Within r2SCAN molecular dynamics, the recoil ejection of F from the surface of pristine Si(100) in the p(2×2) buckled-dimer reconstruction after an uptake of 1.7 HF nm⁻² (kick along the outward normal to the F atom, which has 1 F-Si bond to the surface and is outermost, 1.18 nm² cell at 0 K, one trajectory after a recoil of 6.825 eV) is found to have a vertical rise Δz of F at 6.76 fs of 0.53 Å, a vertical rise Δz of F at 14.83 fs of 1.06 Å, a vertical rise Δz of F at 23.83 fs of 1.54 Å, a vertical rise Δz of F at 35.83 fs of 2.04 Å and a vertical rise Δz of F at 49.33 fs of 2.51 Å.